silicon (100) surface, 2×1 dimer reconstruction, with one hydrogen atom on each dimer atom, reaction Si-H* + RuCpEt(CO)2 → Si-Et* + RuH(C5H5)(CO)2 (RuCpEt(CO)2 = dicarbonyl(cyclopentadienyl)(ethyl)ruthenium), surface cell area 1.18 nm² by optB88-vdW//r2SCAN+rVV10 (remark: r2SCAN+rVV10 missed its lab check on barriers; a lower path may exist) -> barrier height measured from the adsorbed state 2.05 eV, E_TS relative to the separated reactants 1.37 eV
a-SiO2 (4.1 OH/nm²), reaction OH* + APTES → C9H22NO3Si* + H2O (APTES = (3-aminopropyl)triethoxysilane), surface cell area 1.45 nm² by r2SCAN+rVV10 (remark: this method missed its lab check on barriers; a lower path may exist; one patch of a glass that a learned potential made; the slab has a lower form) -> barrier height measured from the adsorbed state 1.66 eV, E_TS relative to the separated reactants -0.10 eV